Calculations on C2GeSi4Sn (Pm) (ordered Pm structure with 71% unlike-atom pairs) with PBEsol yield a unit-cell edge length a of 6.014 Å, a b of 3.395 Å, a c of 6.354 Å, a density ρ of 4.194 g cm⁻³ and an average nearest-neighbor distance of 1.971 Å.